When the reaction [CH3S]* + Ru(tmm)(CO)3 → [CH3S]Ru(tmm)(CO)2* + CO (Ru(tmm)(CO)3 = tricarbonyl(trimethylenemethane)ruthenium) at a full inhibitor layer of methanethiol (bound by MeSH → CH3S* + ½ H2; 6.2 per nm²) on clean (100) surface of TiN (cell footprint 1.78 nm²) is calculated with r2SCAN+rVV10 (remark: an unconfirmed saddle), the reacting Ru-S distance at the transition state is 3.47 Å and the reacting Ru-C distance at the transition state is 3.11 Å.
We ran r2SCAN+rVV10 on the reaction [C4H9S]* + Ru(tmm)(CO)3 → [C4H9S]Ru(tmm)(CO)2* + CO (Ru(tmm)(CO)3 = tricarbonyl(trimethylenemethane)ruthenium) at a full inhibitor layer of butanethiol (bound by BuSH + OH* → C4H9S* + H2O; 3.0 per nm²), less one molecule per cell, on monoclinic ZrO2(-111), hydroxylated (4.5 bridging OH per nm²) (cell footprint 1.33 nm²) (remark: an unconfirmed saddle) and found that its reacting Ru-S distance at the transition state is 3.13 Å and its reacting Ru-C distance at the transition state is 2.51 Å.